DFT-HSE06 predicts that tetragonal ZnPt3Ca2Si4 (space group P-4m2) has a near-Fermi-level density of states (DOS, window half-width ≈ 0.4 eV) of 0.311 states/eV per atom.
DFT-PBEsol predicts that cobalt at the germanium position (Co_Ge) in chalcopyrite zinc germanium phosphide (space group I-42d) (substituted fraction x = 1/8) (remark: doubtful: the moment doesn't fit the electron count, so bands are partly filled on this k-mesh) has a total magnetization of the cell of 0.779 μB and a highest spin magnetic moment among all atomic sites of 0.455 μB.
PET-OMAD-S (machine-learned potential) gives monoclinic Cu2Au5 (space group C2/c) a bulk modulus K of 160 GPa.
r²SCAN-L gives V4SnC2Se (space group P-6m2) a near-Fermi-level density of states (DOS, window half-width ≈ 0.4 eV) of 0.764 states/eV per atom.
DFT-HSE06 predicts that tin at the aluminum position (Sn_Al) in tetragonal AlZnCu2Se4 (space group I-42m) (substituted fraction x = 1/4) has a ΔE_sub of 0.8 eV.
DFT-r2SCAN predicts that a neutral oxygen interstitial (O_i) in tetragonal AgIrRu6 (space group P4/mmm) (32-site supercell) has a maximum change in position of a host atom of 0.188 Å.
DFT-HSE06 gives a film, in (101) orientation, of InAg2Sr2 (ca. 9 Å thick, in the ordered crystal's own setting, outermost Sr sites occupied by Na) (remark: doubtful) a near-Fermi-level density of states (DOS, window half-width ≈ 0.2 eV) of 0.543 states/eV per atom.
DFT-PBEsol gives a neutral calcium monovacancy (V_Ca) (14-fold site) in trigonal Sn3Ca9O2 (space group P-3m1) (28-site supercell) (remark: doubtful: the moment doesn't fit the electron count, so bands are partly filled on this k-mesh) a total magnetization of the cell of 1.875 μB and a highest spin magnetic moment among all atomic sites of 0.052 μB.